{"compound": "bare Cu(111)", "system": "ordered monolayer of the carboxylic acid C11H5F17O2 (R-COOH → RCOO* + ½ H2, R = 1H,1H,2H,2H-perfluorodecyl), 2.6 molecules per nm², 1 per cell", "method": "BEEF-vdW on rev-vdW-DF2 geometries", "remark": "this kind of calculation missed its lab check; such changes were mostly too negative", "work function shift relative to the uncoated surface [eV]": 0.01}
{"compound": "clean Si(001)-(2×1) surface", "system": "band of the antisymmetric Si-H stretch of SiH3 bonded to Si (2 modes per cell) at the reacting site after the step SiH4(g) → SiH3* + H* (at the two atoms of one dimer (bare Si and bare Si)), lateral cell size 2.4 nm²", "method": "PBEsol", "remark": "the product may have lower forms", "d_avg of the bonds involved in the stretching mode [Å]": 1.499}
{"compound": "amorphous InGaZnO4 of low density (5.24 g/cm³)", "system": "O atom (bonded to 2 In and 1 Ga; 2.70 Å from the defect) at an O vacancy holding two H (charge 0; as two H on metals; the missing O was bonded to 2 Ga and 1 Zn; nearest metals Ga at 1.9 Å, Zn at 2.1 Å, Ga at 2.2 Å, In at 3.4 Å and Ga at 3.7 Å)", "method": "LAK on r2SCAN geometries", "remark": "such values missed their lab check; a learned potential made the glass", "¹⁷O QCC (C_Q) [MHz]": 5.28}
{"compound": "thermally driven ALD of Ru on Ru(0001) with ruthenium 2,4-pentanedionate, Ru(C5H7O2)3, followed by SiH(CH3)3", "system": "doses: 10 Pa for 2 s then 100 Pa for 10 s, with 5 s purges, acac: acetylacetonate", "method": "a mean-field microkinetic model on rev-vdW-DF2 (worse than guessing on published processes)", "remark": "this model missed its lab check; the model has no sink for the precursor's carbon, so any that stays limits growth; no growth of Ru, with solid C favoured; that may be false, as this functional puts deposition too far uphill", "net Ru GPC at 200 °C [atoms/nm²]": 0.00, "net Ru GPC at 300 °C [atoms/nm²]": 0.00, "net Ru GPC at 400 °C [atoms/nm²]": 0.00}